Q: What does ωB97X-D3(BJ) give for gaseous Si(allyl)Cl3⁺ (doublet, cation of: (allyl)trichlorosilane)?
A: The largest Cl-Si-allyl angle is 130 degrees.